DFT results

Formula; Symmetry; Method; Distance to the next valence band [eV]
triclinic barium telluride Ba2Te3; P-1; r2SCAN+rVV10; 0.25
orthorhombic potassium niobium thallium arsenide K6NbTlAs4; Pnma; r2SCAN+rVV10; 0.00
Ruddlesden–Popper SnCs2I2Cl2; I4/mmm; r2SCAN+rVV10; 1.62
monoclinic GeIrSe; P21/c; DFT (r2SCAN); 0.31
tetragonal ZnAg2P2O7; P42/mnm; DFT (r2SCAN); 0.00
monoclinic Li2Rb2P2S6; C2/m; r2SCAN+rVV10; 0.12
Pr4NS3Cl3; P63mc; DFT (r2SCAN); 0.00
Na3Mg2SbO6; C2/m; DFT (r2SCAN); 0.01